{"formula": "BiGaO4", "sg": "Cmmm, orthorhombic", "xc": "HSE06", "net magnetic moment μ [μB per atom]": 0.00}
{"formula": "C14 Al2Hf", "sg": "P63/mmc, hexagonal", "xc": "r2SCAN", "net magnetic moment μ [μB per atom]": 0.00}
{"formula": "Al4LaNb2", "sg": "I4/mmm, tetragonal", "xc": "r2SCAN", "net magnetic moment μ [μB per atom]": 0.00}
{"formula": "KLa4O4Te3Tl", "sg": "C2/m, monoclinic", "xc": "r2SCAN", "net magnetic moment μ [μB per atom]": 0.00}
{"formula": "K3Y3AgMg4GaSe3S9", "sg": "P1", "xc": "r2SCAN", "net magnetic moment μ [μB per atom]": 0.00}
{"formula": "YNiCl", "sg": "R-3m", "xc": "r2SCAN+rVV10", "net magnetic moment μ [μB per atom]": 0.00}
{"formula": "In9Nd11Ni4", "sg": "Cmmm, orthorhombic", "xc": "r2SCAN", "remark": "4f moments left out", "net magnetic moment μ [μB per atom]": 0.00}
{"formula": "O4Sn2Ti", "sg": "P42/mbc, tetragonal", "xc": "HSE06", "net magnetic moment μ [μB per atom]": 0.00}